First-principles data

Compound & Space group & Case & Theory & D(E) averaged from about 0.4 eV below to about 0.4 eV above EF [states/eV per atom] \\
\hline
TiTaRu2 & P4/mmm & neutral Ru-on-Ta antisite, 32-atom cell & DFT (PBE) & 0.571 \\